Simulation summary

r²SCAN (on a learned potential's structures, which DFT didn't relax again where its forces were small, with any size correction from that potential's own relaxations) predicts that Tb3GaO6 [Cmc21] has an interstitial Cu migration barrier along the lowest-energy path of 0.666 eV.
r²SCAN predicts that Ti3VO [Pm-3m] (remark: the magnetic order is undecided) has a magnetic moment of 0.00 μ_B/atom.
r²SCAN+rVV10 gives Ca2TiO4 [I4/mmm] a formation energy from the elements of -3.40 eV/atom.
a learned potential (on structures that it relaxed and DFT didn't) gives ZrNi2Si2 [I4/mmm] (ion: H, by: interstitial, directions: 1) a ML-potential diffusion barrier for interstitial hydrogen along the most favourable path of 0.41 eV.